Calculated properties

With r²SCAN ΔSCF on r²SCAN+rVV10 geometries, we obtain for an F atom (in F4Mo; bonded to Mo, and to Al of the surface) of reacted MoF6 (split into F4Mo (on Al and O) and 2 × F (on Al)) on clean α-Al₂O₃(0001) slab (coverage 0.73 per nm²) (remark: its lab check passed, but had no case like this; other products may be lower) a core-level F 1s binding energy (from the vacuum level of the adsorbate-free surface, calibrated to one measured line) of 691.08 eV. With PBEsol ΔSCF on r²SCAN+rVV10 geometries, we obtain for an F atom (bonded to Hf; one of 4 alike) of intact adsorbed HfF4 on α-cristobalite SiO₂(101) with 4.9 Q³ silanols/nm² (coverage 0.61 per nm²) (remark: its lab check passed, but had no case like this) a core-level F 1s binding energy (from the vacuum level of the adsorbate-free surface, calibrated to one measured line) of 690.96 eV.